Calculated properties

RuMnLiBr₆ [P2/m, no. 10]
functional: r2SCAN+U+rVV10
heat of formation: -0.97 eV atom⁻¹

Sc3Hf6Co2Ni6 [P-31m]
functional: r2SCAN
density ρ: 9.94 g cm⁻³
signed distance to the hull of all other phases (positive above): 99 meV per atom
cohesive energy (E_coh): 5.50 eV atom⁻¹
density of states at the Fermi energy: 0.68 per eV per atom

BaLi₂Na₂Te₃ [P4mm, no. 99]
functional: HSEsol
calculated Eg^dir: 2.23 eV
density ρ: 4.20 g cm⁻³
signed distance to the hull of all other phases (positive above): 88 meV per atom

TlCuC₂N₂ [P2₁/c, no. 14]
functional: r2SCAN
density ρ: 4.82 g cm⁻³
signed distance to the hull of all other phases (positive above): 258 meV per atom
cohesive energy (E_coh): 4.88 eV atom⁻¹